Computed values

orthorhombic ordered Ga<sub>0.5</sub>Al<sub>0.5</sub>P<sub>0.5</sub>Sb<sub>0.5</sub> in No. 26, on the lattice of GaAlAsSb by N12-SX → calculated band-gap energy 0.89 eV
Ruddlesden-Popper SnBa<sub>2</sub>O<sub>4</sub> in No. 139, -1% uniaxial strain along [110] by HSE06 → calculated band-gap energy 4.47 eV
rhombohedral CuCo<sub>3</sub>W<sub>2</sub> in No. 166 by LDA → calculated band-gap energy 0.00 eV
monoclinic KSbCl<sub>4</sub> in No. 12 by rev-vdW-DF2 → calculated band-gap energy 1.82 eV
CsCoS2 in Immm, -2.25% biaxial strain in the (100) plane, other dimensions held by PBEsol+DMFT → calculated band-gap energy 0.00 eV
cubic Sn<sub>7</sub>Pd<sub>3</sub> in No. 229 by AM05 → calculated band-gap energy 0.00 eV
TiW2Al6 in C222, at 3 GPa by LDA → calculated band-gap energy 0.00 eV
hcp Fe in No. 194 by PBEsol+DMFT → calculated band-gap energy 0.00 eV; vs observed: Fe (phase not stated): band gap 0 eV (a metal, no gap)